Simulation summary

| Formula | Symmetry | Method | Reflectivity at 450 nm [%] | Reflectivity at 550 nm [%] | Reflectivity at 633 nm [%] | Reflectivity at 650 nm [%] |
|---|---|---|---|---|---|---|
| Pt2Cu5Au2 | C2/m | DFT (r2SCAN) | 55 | 60 | 63 | 64 |
| BaAu2ZnIn intermetallic | #119 | DFT (r2SCAN) | 58 | 67 | 64 | 63 |
| TmCo2Si2 (thulium cobalt silicide) | #139 | DFT (r2SCAN) | 40 | 43 | 51 | 52 |
| CS3Se2Y6 | #12 | DFT (r2SCAN) | 17 | 19 | 49 | 53 |
| rock-salt scandium antimonide | #225 | r2SCAN+rVV10 | 44 | 44 | 45 | 45 |
| Ag5F | Cmmm | DFT (r2SCAN) | 37 | 51 | 69 | 71 |
| Sc4SbAs2Se | P2/m | DFT (r2SCAN) | 38 | 36 | 37 | 37 |
| Pd3Te2 (palladium telluride) | #72 | DFT (r2SCAN) | 48 | 54 | 59 | 60 |
| SrMg2PtIn intermetallic | #107 | DFT (r2SCAN) | 54 | 68 | 71 | 73 |
| PdPtAgSb (palladium platinum silver antimonide) | #216 | DFT (r2SCAN) | 52 | 43 | 33 | 34 |
| ScRh6As4 | P-6m2 | DFT (r2SCAN) | 49 | 50 | 50 | 49 |
| Ba3Pd3Sn | Cmcm | DFT (r2SCAN) | 42 | 45 | 43 | 44 |